Computed values

r2SCAN meta-GGA gives a (110) slab of AgAlTe2 [I-42d] a surface energy of 0.3 J/m².